Computed values

Formula & Case & Functional & Shortest nonbonded distance from adsorbate C to surface F [Å] \\
\hline
Co(CO)3(NO) adsorbed on fluorinated α-Al2O3(0001), with 15.3 bridging F per nm² & coverage 0.73 per nm², intact & r2SCAN+rVV10 & 3.03 \\